{"formula": "Pt₄HfSi₃", "sg": "No. 6", "xc": "PBEsol", "average nearest-neighbor distance at the 8-coordinate Hf site [Å]": 2.793}